Calculations on a vanadium atom occupying a Ta lattice site in TaN in P6̄m2 (rich limits from the elemental reference phases or the onset of spontaneous vacancy formation, neglecting secondary compound phases) with r2SCAN meta-GGA (remark: not checked against measurements) yield a defect formation energy of dissolved V, Ta-rich chemical potentials, bulk V reference of 0.23 eV and a defect formation energy of dissolved V, N-rich chemical potentials, bulk V reference of -2.43 eV.
With r2SCAN meta-GGA, we obtain for P trapped at a vacancy of Si in Ni3Si in Pm-3m (P next to 12 Ni, including the vacancy's formation, P taken from PH3 with release of H2, removed Si referred to the pure element) (remark: not checked against measurements) an E_sol (no ZPE) of 0.66 eV and a ZPE-corrected solution energy of 0.46 eV.
Calculations on an added Ta atom in a-NbN (largest-void insertion with ionic relaxation, mean of the per-site values) with PBEsol on r2SCAN geometries (remark: not checked against measurements; a learned potential made the glass; the glass settled further at some sites) yield a solution energy referenced to bulk Ta of -0.30 eV.
With r2SCAN meta-GGA, we obtain for Rh on Ti's site in TiSi in Pnma (remark: not checked against measurements) a solution energy of Rh relative to bulk Rh and bulk Ti of 1.41 eV.
Calculations on Ag(P) in MoP in P6̄m2 with optB86b-vdW on r2SCAN geometries (remark: not checked against measurements) yield a solution energy of Ag relative to bulk Ag and bulk P of 3.90 eV.
Calculations on an added Ir atom in a-ZrO₂ (charge state q = +2, electron chemical potential at midgap, average over the cells' most stable sites) with PBEsol on r2SCAN geometries (remark: not checked against measurements; a learned potential made the glass) yield a solution energy referenced to bulk Ir of 2.76 eV and a solution energy referenced to the isolated Ir atom of -5.61 eV.
With RPBE on r2SCAN geometries, we obtain for Fe(Os) in OsAl in Pm3̄m (remark: not checked against measurements) a solution energy of Fe relative to bulk Fe and bulk Os of 0.27 eV.
With r2SCAN meta-GGA, we obtain for an interstitial Cd atom in porous organosilicate glass (SiCOH) with two methyls per three Si atoms (charge state q = +1, electron chemical potential at midgap, average over the cells' most stable sites) (remark: not checked against measurements; the glass is a bond-switching model) a solution energy referenced to bulk Cd of 2.19 eV and a solution energy referenced to the isolated Cd atom of 1.12 eV.
With PBEsol on r2SCAN geometries, we obtain for an added In atom in a-Ta₄N (largest-void insertion with ionic relaxation, mean of the per-site values) (remark: not checked against measurements; a learned potential made the glass) a solution energy referenced to bulk In of 0.60 eV.
With PBEsol on r2SCAN geometries, we obtain for Cr on Mo's site in MoN in Pnma (remark: not checked against measurements; the perfect host can distort, which makes this less sure) a solution energy of Cr relative to bulk Cr and bulk Mo of 0.15 eV.
With optB86b-vdW on r2SCAN geometries, we obtain for Ca on V's site in V2N in P-31m (rich limits set by the pure elements or spontaneous vacancies, ignoring other compounds) (remark: not checked against measurements) a defect formation energy of dissolved Ca, V-rich chemical potentials, bulk Ca reference of 2.91 eV and a defect formation energy of dissolved Ca, N-rich chemical potentials, bulk Ca reference of 1.26 eV.
With r2SCAN meta-GGA, we obtain for Fe on Al's site in RhAl in Pm-3m (rich limits set by the pure elements or spontaneous vacancies, ignoring other compounds) (remark: not checked against measurements) a defect formation energy of dissolved Fe, Rh-rich chemical potentials, bulk Fe reference of -0.37 eV and a defect formation energy of dissolved Fe, Al-rich chemical potentials, bulk Fe reference of 1.41 eV.